DFT results

formula, space group, system, functional, remark, result
Ti2N, P-3m1, "oxygen incorporated on the nitrogen sublattice (O_N), 1 in 9", DFT (LDA), doubtful: it includes the strain energy of another functional's geometry, energy of substitution -1.49 eV
TlPbBr3(100), Cmcm, 8.7 Å film, DFT-PBEsol, -, calculated band gap 2.77 eV
YGa6, P4/nbm, "neutral gallium interstitial (Ga_i), 28-atom cell", r2SCAN+rVV10+SOC, -, DOS near E_F (about ±0.4 eV) 0.223 states/eV per atom
CoPtNiCuAl4, I4mm, -, DFT-PBEsol, -, DOS near E_F (about ±0.4 eV) 0.379 states/eV per atom; spin polarization P close to the Fermi level -7.20 %; largest local spin magnetic moment μ_spin 0.772 μ_B; formation energy referenced to the P4mm phases of Co2NiCuAl4 and Pt2NiCuAl4 3.870 meV atom⁻¹